DFT results

When CoI3 (space group #12) is calculated with HSE12, the calculated smallest direct gap is 2.010 eV.